Computed values

[rVV10] Eu3Bi2S4F4 (space group I4/mmm): energy of formation = -2.45 eV/atom
[DFT-r2SCAN] rhombohedral PdAu12In6 (space group R-3, rhombohedral), (0001) surface plane, 8.0 Å film: mean distance to the nearest neighbour = 2.804 Å, distance between the film's outermost nuclei = 5.587 Å, shortest distance between two atoms = 2.788 Å
[DFT-PBEsol] tetragonal RbLiZnO2 (space group I-4m2, tetragonal), (100) surface plane, 5.2 Å film: surface energy = 0.85 J/m2
[MS0] trigonal MgCdZnSe3 (space group P3m1, trigonal), Ga_Zn (site 2 of 2), 1 in 6 (remark: doubtful: the moment doesn't fit the electron count, so bands are partly filled on this k-mesh): theoretical widest gap near the Fermi level = 0.970 eV, theoretical gap between filled and empty levels = 0.000 eV
[mBEEF] monoclinic AsP (space group C2/m, monoclinic), nanosheet, 3 layers: ionization energy = 5.25 eV
[MEAM (force field)] tetragonal PtCu3 (space group I4/mmm, tetragonal), (100) surface plane, 5.6 Å film: surface energy = 1.67 J/m2
[r2SCAN+D3(BJ)-ATM] trigonal Zr4SnSe5Te5 (space group P3m1, trigonal), V_Se^× (site 2 of 5), 45-atom cell, from the pure elements: defect formation energy = 3.42 eV
[DFT-HSE06] rhombohedral La2RuAlO6 (space group R-3, rhombohedral), (11-20) surface plane, 8.3 Å film: electron affinity = 3.26 eV
[r2SCAN+D3(BJ)] monoclinic AgAs2 (space group P21/c, monoclinic), (001) surface plane, 11.6 Å film (remark: doubtful: the gap is so narrow that the bands may be crossed or inverted): theoretical smallest direct gap = 0.372 eV
[DFT-PBEsol] orthorhombic TiNbO4 (space group Pmma, orthorhombic): net moment = 0.07 μB/atom
[DFT (LDA)] rhombohedral BaSrCuGe (space group R3m, rhombohedral), (11-20) surface plane, 6.5 Å film: density of states within about 0.2 eV of the Fermi level = 0.661 states/eV per atom
[DFT-r2SCAN] YRhBi2 (space group P4/nmm): volume = 24.7 Å³/atom
[DFT-r2SCAN] monoclinic Cu2InSi (space group P21/m, monoclinic), (001) surface plane, 12.5 Å film: surface energy = 0.72 J/m2
[rMS-RPBEl] monoclinic VSe2 (space group C2/m, monoclinic): density of states within about 0.4 eV of the Fermi level = 0.573 states/eV per atom
[MS1] K4Ag2SbBi (space group Amm2): theoretical widest gap near the Fermi level = 1.341 eV, theoretical gap between filled and empty levels = 1.341 eV
[DFT-HSE06] rhombohedral LiScC2O6 (space group R-3, rhombohedral), Ge_C, 1 in 8: theoretical widest gap near the Fermi level = 5.460 eV, theoretical gap between filled and empty levels = 5.460 eV
[MACE-MPA-0 (machine-learned potential)] cubic Mn3SnC (space group Pm-3m, cubic), Ge_C, 1 in 8: substitution energy = 2.60 eV
[PET-MAD-S 1.6 (machine-learned potential)] orthorhombic In3Se2S2 (space group Imma, orthorhombic): shear modulus (Hill average) = 15.28 GPa, Young's modulus (Hill average) = 42.06 GPa, highest zone-centre vibration of the computed cell = 262.4 cm⁻¹, Poisson's ratio (Hill average) = 0.377, longitudinal speed of sound in a polycrystal = 3.852 km/s, transverse speed of sound in a polycrystal = 1.714 km/s
[MS1] trigonal Cu2HfAs2 (space group P-3m1, trigonal): density of states within about 0.4 eV of the Fermi level = 0.200 states/eV per atom
[DFT-HSE06] monoclinic Ni4Au (space group C2/m, monoclinic) (remark: doubtful: the cell isn't fully relaxed): net moment = 0.75 μB/atom
[DFT-PBEsol] tetragonal Ti4IrCo (space group P4/mmm, tetragonal): density of states within about 0.2 eV of the Fermi level = 0.636 states/eV per atom, shear modulus (Hill average) = 86.07 GPa, Young's modulus (Hill average) = 222.2 GPa, elastic constant C11 = 302.1 GPa, elastic constant C12 = 115.2 GPa, elastic constant C13 = 128.7 GPa
[r2SCAN+rVV10] ScTeSe4 (space group C2/m), sheet, 1 layer (remark: doubtful: it includes the strain energy of another functional's geometry): energy of formation = -0.64 eV/atom
[r2SCAN+SOC] rhombohedral Mg2Zn3S3Te2 (space group R3m, rhombohedral) (remark: doubtful: it includes the strain energy of another functional's geometry): energy of formation = -1.03 eV/atom
[HISS] orthorhombic Nb2Sn3 (space group Cmce, orthorhombic), (001) surface plane, 7.1 Å film: theoretical band gap = 0.00 eV
[DFT (LDA)] rhombohedral CoCu2Al4 (space group R-3m, rhombohedral): density of states within about 0.4 eV of the Fermi level = 0.473 states/eV per atom, spin polarisation near the Fermi level = -17.13 %, largest spin moment on one atom = 0.638 μB
[DFT-PBEsol] trigonal Al3B3As4Sb2 (space group P3m1, trigonal), Te_As (site 2 of 4), 1 in 12: substitution energy = 0.67 eV
[DFT-r2SCAN] tetragonal CoPt3Ni4 (space group P4/mmm, tetragonal), Mn_Pt (site 2 of 2), 16.7% Mn: density of states within about 0.4 eV of the Fermi level = 0.936 states/eV per atom, spin polarisation near the Fermi level = -59.62 %, net spin moment of the cell = 15.81 μB, largest spin moment on one atom = 3.915 μB
[DFT-HSE06] tetragonal TiNbWAl5 (space group P4/mmm, tetragonal), Ga_Al (next to 6 Al, 2 Nb, 2 Ti and 2 W), 1 in 20: density of states within about 0.4 eV of the Fermi level = 0.387 states/eV per atom
[DFT-HSE06] orthorhombic Sc2S2Te (space group Immm, orthorhombic), (010) surface plane, 12.6 Å film: theoretical smallest direct gap = 2.122 eV
[PBEsol+DMFT] trigonal Mo2V2STe7 (space group P3m1, trigonal): largest lasting moment of a d shell in the paramagnet = 0.822 μB, largest instantaneous moment of a d shell = 2.034 μB
[r2SCANh] Mg2AsP7 (space group P1): median energy of the optical transitions = 5.277 eV
[DFT-PBEsol] orthorhombic ordered InP0.75As0.25 (space group Pmm2, orthorhombic), Se_As, 1 in 4: substitution energy = 0.15 eV